- silicon carbide (SiC) [P6₃mc], Sn_Si at the Si core of the vacancy-type Frank partial dislocation, 4H polytype, Burgers vector 1/4[0001], line along ⟨11-20⟩, fault plane (0001), lowest core structure found, one defect per 12.3 Å of line: r²SCAN (remark: this method missed its lab check in Si) binding energy to the dislocation (positive if they attract, Fermi level 0.57 eV above the valence band) 1.38 eV, binding energy to the dislocation (positive if they attract, Fermi level 1.74 eV above the valence band) 1.38 eV